Task: estimate the PBEsol result for Sc2MgTl in Fm-3m.
Answer: electron-phonon-coupling-weighted log-average phonon energy 11.6 meV and λep⟨(ħω)²⟩ 66 meV²

Task: estimate the PBEsol result for RbIrAs in P4/nmm.
Answer: electron-phonon-coupling-weighted log-average phonon energy 11.6 meV and λep⟨(ħω)²⟩ 77 meV²